1. monoclinic CsAuTe2Se [#15], (100)-oriented surface, 9.7 Å film: EV93 computed bandgap energy 0.57 eV
2. orthorhombic Si4C3Ge [#38], P atom occupying a Ge lattice site, 1 in 4: MS2 mean density of states in a window of roughly ±0.4 eV centred on EF 0.086 states/eV per atom
3. Sn5HgSe6 [C2/m]: DFT (PBEsol) Debye temperature (elastic) 184.6 K
4. tetragonal PdFeOTe [#129], (100)-oriented surface, 5.8 Å film: rMS-RPBEl magnetic moment per atom 0.81 μ_B/atom
5. tetragonal MnNi5P [#123]: hybrid DFT (HSE06) mean density of states in a window of roughly ±0.4 eV centred on EF 0.277 states/eV per atom, DOS spin polarization near EF -6.95 %, maximum local spin moment 4.102 μB
6. hexagonal Mg2FeGa3 [#194]: optB88-vdW mean density of states in a window of roughly ±0.4 eV centred on EF 0.635 states/eV per atom, DOS spin polarization near EF -30.98 %, maximum local spin moment 1.241 μB
7. tetragonal ZnCdSn2Sb4 [#82]: WC E_mix (ref. ZnSnSb2 and CdSnSb2, both I-42d) 3.273 meV per atom
8. VMoO5 [P4/n], Fe substituting for V, 1 in 4: r2SCAN+rVV10 net spin magnetization integrated over the cell 7 μB, maximum local spin moment 3.735 μB
9. tetragonal AgAl3 [#129], (100)-oriented surface, 10.1 Å film: DFT (r2SCAN) mean density of states in a window of roughly ±0.2 eV centred on EF 0.379 states/eV per atom
10. rhombohedral YZnPS [#166], ultrathin sheet, 1 layer: r2SCAN+D3(BJ) E_vac − E_VBM 6.49 eV
11. monoclinic InGaAl3Sb5 [#8]: hybrid DFT (HSE06) computed smallest direct gap 1.400 eV
12. rhombohedral perovskite KNbO3, In atom occupying a Nb lattice site, 1 in 7: hybrid DFT (HSE06) computed largest eigenvalue gap in the neighborhood of the Fermi level 3.140 eV, computed HOMO-LUMO gap 0.000 eV, maximum local spin moment 0.169 μB
13. orthorhombic BaMgLaBiO5 [#44]: MACE-MPA-0 (machine-learned potential) (remark: doubtful: the cell and its end members may not have kept one structure) E_mix (ref. BaMgLa2O5 and BaMgBi2O5, both Immm) 5.992 meV per atom
14. HfZrAg [P4/nmm], (100) surface, 7.7 Å film: DFT-LDA (remark: doubtful: it includes the strain energy of another functional's geometry) surface energy 2.06 J m-2
15. rhombohedral Te4O9 [#148], Bi atom occupying a Te lattice site (6-fold site), 1 in 8: DFT (r2SCAN) net spin magnetization integrated over the cell 1 μB, maximum local spin moment 0.072 μB
16. tetragonal HfIr8 [#139], (100)-oriented surface, 8.2 Å film: DFT (r2SCAN) surface energy 3.09 J m-2